crystal, symmetry, case, functional, remark, result
NbS, P-6m2, +1% biaxial strain in the (10-10) plane, HSE06, -, average DOS within approximately ±0.2 eV of the Fermi level 0.519 states/eV per atom; average vF 6.791 10⁵ m/s; E_strain 3.228 meV/atom; half-trace of the in-plane stress tensor (compression negative) 3.398 GPa
hexagonal Ti2CuAg3, P-6m2, -, HSE06, -, formation energy per atom 0.2 eV/atom
rhombohedral K2InTlI6, R3, -, r2SCAN, -, theoretical density 4.210 g cm⁻³; average nearest-neighbor distance ⟨dNN⟩ 3.110 angstrom; lattice parameter a 8.567 angstrom; lattice constant c 21.58 angstrom; mean distance d_avg of the 6 nearest atoms from the In site 2.952 angstrom
Rb2CdGeSe4, I-42m, -, PBEsol, without LO-TO splitting, top zone-centre optical mode 267 cm⁻¹